| formula | space group | theory | ΔE_f [eV/atom] |
|---|---|---|---|
| Co2 La1 Mg1 | Pmma | r2SCAN meta-GGA | -0.03 |